Formula	Symmetry	Case	Method	Remark	Result
AgAlGeO4	C2	-	DFT (PBEsol)	-	average electron effective mass 0.39 m0
indium tin bromide In2SnBr4	C2/m	-	DFT (PBEsol)	doubtful	mean electronic dielectric constant ε∞ 5.505; zero-frequency electronic refractive index (directional average) 2.346
SrAg2SnS3Se	P1	-0.75% uniaxial strain along [010]	DFT (r2SCAN)	-	atomic volume 25 Å3/atom
copper selenide Cu3Se2	R32	16 GPa	r2SCAN+SOC	-	electronic density of states near the Fermi level (within about 0.2 eV) 0.740 states/eV per atom
FeNi5 intermetallic	P4/mmm	-	AM05	-	electronic density of states near the Fermi level (within about 0.2 eV) 1.312 states/eV per atom; spin polarization near EF -72.59 %; largest local spin magnetic moment μ_spin 2.552 μB
lithium scandium hafnium oxide LiScHf2O6	R3	in the LiScPb2O6 lattice	vdW-DF	doubtful	directionally averaged hole effective mass (harmonic mean) 3.238 m0
CdSSe2Te3Zn5	Pm	in the MgZn5STe3Se2 lattice	hybrid DFT (HSE06)	-	theoretical lowest direct band-gap energy E_dir 1.689 eV
Ti3Rh6Fe2Ni intermetallic	C2/m	-	DFT (r2SCAN)	doubtful	formation enthalpy -0.6 eV per atom
Pb2Zn3S5	R3m	at 4.5 GPa	hybrid DFT (HSE06)	-	theoretical lowest direct band-gap energy E_dir 1.623 eV
Hg2Zn5Se7	I-4m2	-	DFT (PBEsol)	-	elastic modulus C33 82.09 GPa; elastic modulus C44 31.40 GPa; Poisson's ratio νH in the Hill approximation 0.331; vL (polycrystal) 3.811 km s⁻¹; transverse sound velocity vt of the polycrystalline aggregate 1.916 km s⁻¹; θD from elastic constants 221.5 K
LiCu3ZrTe4	P-43m	+3.6% shear strain between [001] and [110]	hybrid DFT (HSE06)	-	mean nearest-neighbour (NN) spacing 2.680 Å; distance from lithium to the closest atom in its first coordination shell 2.678 Å; distance from lithium to the furthest atom in its first coordination sphere 2.686 Å
Ru8Al intermetallic	I4/mmm	-	DFT (PBEsol)	-	atomic volume 14 Å3/atom
strontium bismuth sulfide SrBi2S4	R-3m	-	MACE-MPA-0+D3(BJ) (machine-learned potential)	-	energy relative to the R3m phase -177.3 meV/atom
copper chloride CuCl2	-	two-dimensional (2D) nanosheet, uniaxial strain of -1.2% in the sheet plane, transverse to the shortest primitive vector	DFT (LDA)	-	electronic density of states near the Fermi level (within about 0.2 eV) 1.048 states/eV per atom; largest local spin magnetic moment μ_spin 0.000 μB
hafnium niobium germanide HfNbGe2	P-6m2	5 GPa	PBEsol+SOC	-	electronic density of states near the Fermi level (within about 0.2 eV) 0.519 states/eV per atom
yttrium nickel germanide Y2NiGe3	P6/mmm	ε_biax = +3% in the (11-20) plane, all other strains zero	DFT (PBEsol)	-	electronic density of states near the Fermi level (within about 0.4 eV) 0.408 states/eV per atom; elastic strain energy 21.75 meV/atom; average in-plane normal stress (+ tensile, − compressive) 5.814 GPa